{"compound": "Ag2 Cl6 K1 Sb1", "space_group": "R-3", "method": "r2SCAN", "static k value": 15.5}
{"compound": "MgGa2Se3Te", "space_group": "P1", "system": "+0.75% uniaxial strain along [010]", "method": "PBEsol", "static k value": 10.5}
{"compound": "RbK3Zn2As2H2", "space_group": "Pm", "system": "-3.6% uniaxial strain along [001], other dimensions held", "method": "r2SCAN", "static k value": 8.8}
{"compound": "shirokshinite (KNaMg2Si4O10F2)", "system": "-3% uniaxial strain along [100]", "method": "PBEsol", "static k value": 7.0}
{"compound": "SrCoO6Br", "space_group": "P312", "system": "-0.5% uniaxial strain along [0001]", "method": "PBEsol", "remark": "doubtful", "static k value": 13.2}
{"compound": "RbHS (rubidium hydrosulfide)", "space_group": "P21/m", "system": "on the lattice of CsHS", "method": "r2SCAN", "static k value": 8.5}
{"compound": "Cl6 Cs2 Fr1 I3", "space_group": "C2/m", "method": "r2SCAN", "static k value": 7.6}
{"compound": "CdBeSSe", "space_group": "P3m1", "method": "r2SCAN+D3(BJ)", "static k value": 8.5}
{"compound": "LiCdPS4", "space_group": "I-4", "method": "r2SCAN", "static k value": 7.9}
{"compound": "Br2 Cl4 In1 Li1 Na2", "space_group": "P1", "system": "+0.8% uniaxial strain along [100]", "method": "r2SCAN", "static k value": 6.6}
{"compound": "RbCl2F", "space_group": "P4/mmm", "method": "r2SCAN", "remark": "doubtful: two programs disagree under PBEsol", "static k value": 27.3}
{"compound": "Al2 Ba1 O7 Sb2", "space_group": "R32", "system": "-1.2% uniaxial strain along [11-20]", "method": "PBEsol", "static k value": 9.3}
{"compound": "PbSiO3 (lead metasilicate)", "space_group": "Pm-3m", "system": "-1.5% biaxial strain in the (001) plane", "method": "PBEsol", "remark": "doubtful: two programs disagree under PBEsol", "static k value": 171.3}
{"compound": "Cs2Rb2BeAsP", "space_group": "R3m", "system": "+2.25% biaxial strain in the (0001) plane, other dimensions held", "method": "PBEsol", "remark": "doubtful", "static k value": 9.7}
{"compound": "Cs1 F1 H1", "space_group": "C2/m", "system": "+0.75% uniaxial strain along [100]", "method": "PBEsol", "static k value": 6.8}
{"compound": "MgCd5S6", "space_group": "Cm", "system": "-3.6% biaxial strain in the (010) plane, other dimensions held", "method": "PBEsol", "static k value": 8.4}